Computed values

At the hybrid DFT (HSE06) level, tetragonal ordered RbCdCl1.5I1.5 (P-4m2) shows a calculated energy band gap of 1.33 eV.

At the HSE06@PBE level, Sr2SnS4 (Ama2) (+2.4% biaxial strain in the (010) plane) shows a calculated minimum vertical band gap of 3.386 eV.

According to DFT (PBE), Ba2Co4Ge5 (Cmcm) has a calculated band gap on the k-point mesh, which may exceed the true gap (0 if below 0.1 eV) of 0.00 eV.

At the DFT (PBE) level, tetragonal CoPtCu2 (P4mm) shows a DOS near E_F (about ±0.2 eV) of 0.655 states/eV per atom, an average Fermi velocity of 3.659 10⁵ m/s, a near-E_F spin polarization of -40.48 % and a maximum site-projected spin moment of 1.706 Bohr magnetons.